Crystal; Case; Method; Remark; Closest Mo···O contact, Mo of the molecule to O of an inhibitor [angstrom]; Vertical position of the precursor's Mo atom relative to the topmost non-hydrogen atom of the unperturbed layer, positive above [angstrom]; Adsorbate net charge from Bader analysis [e]
OH-terminated amorphous SiO2 (4.1 OH nm⁻²); "MoO2Br2 adsorbed on a full inhibitor layer of acetic acid (bound by AcOH + OH* → C2H3O2* + H2O; 3.4 per nm²), lateral cell area: 1.45 nm²"; r2SCAN+rVV10; "one patch of a glass that a learned potential made; the slab has a lower form"; 2.32; -0.3; -0.02